First-principles data

formula & system & theory & remark & result \\
\hline
tetragonal (P42/nmc) HfO2 with Y on 12.5% of the cation sites and compensating vacancies on 3.12% of the O sites & clamped to the polar phase's (001) plane at -2% biaxial strain, in its own lowest orientation, one quasi-random Hf28Y4O62 cell & r²SCAN+rVV10 & the tetragonal cell is distorted, and is tetragonal only on average & mean atomic charge of Y from Bader analysis 2.26 e; mean atomic charge of Hf from Bader analysis 2.73 e; mean atomic charge of O from Bader analysis -1.38 e \\
antipolar o-ZrO2 (Pbca) with 3.12% of cation sites occupied by Y and 3.12% by V & zero external stress, random alloy modelled by one Zr30YVO64 SQS & r²SCAN+rVV10 & - & mean atomic charge of Y from Bader analysis 2.25 e; mean atomic charge of Zr from Bader analysis 2.69 e; mean atomic charge of V from Bader analysis 2.33 e; mean atomic charge of O from Bader analysis -1.33 e \\
Y-doped antipolar orthorhombic Pbca Hf0.75Zr0.25O2 with 12.5% Y on the cation sites and 3.12% charge-compensating O vacancies on the O sites & zero external stress, random alloy modelled by one Hf21Zr7Y4O62 SQS & r²SCAN+rVV10 & - & mean atomic charge of Y from Bader analysis 2.25 e; mean atomic charge of Hf from Bader analysis 2.72 e; mean atomic charge of Zr from Bader analysis 2.68 e; mean atomic charge of O from Bader analysis -1.37 e \\
polar orthorhombic (Pca21) HfO2 with Y on 3.12% of the cation sites and P on 3.12% of the cation sites & stress-free, one quasi-random Hf30YPO64 cell & r²SCAN+rVV10 & - & mean atomic charge of Y from Bader analysis 2.25 e; mean atomic charge of Hf from Bader analysis 2.73 e; mean atomic charge of P from Bader analysis 3.83 e; mean atomic charge of O from Bader analysis -1.37 e \\
antipolar o-HfO2 (Pbca) with 6.25% of cation sites occupied by Y and 6.25% by Ta & epitaxially strained to the (001) plane of the polar phase at -2% biaxial strain, in its own lowest-energy orientation, single Hf28Y2Ta2O64 SQS & r²SCAN+rVV10 & - & mean atomic charge of Y from Bader analysis 2.25 e; mean atomic charge of Hf from Bader analysis 2.73 e; mean atomic charge of Ta from Bader analysis 3.04 e; mean atomic charge of O from Bader analysis -1.36 e \\
polar orthorhombic HfO2 (space group 29) with cation-site Y at 6.25% and compensating O vacancies on 1.56% of the O sublattice & epitaxially strained to the (111) plane of the polar phase at -2% biaxial strain, in its own lowest-energy orientation, single Hf30Y2O63 SQS & r²SCAN+rVV10 & - & mean atomic charge of Y from Bader analysis 2.23 e; mean atomic charge of Hf from Bader analysis 2.72 e; mean atomic charge of O from Bader analysis -1.37 e \\
monoclinic (P21/c) HfO2 with Y on 12.5% of the cation sites and W on 6.25% of the cation sites & stress-free, one quasi-random Hf26Y4W2O64 cell & r²SCAN+rVV10 & - & mean atomic charge of Y from Bader analysis 2.24 e; mean atomic charge of Hf from Bader analysis 2.72 e; mean atomic charge of W from Bader analysis 3.13 e; mean atomic charge of O from Bader analysis -1.34 e \\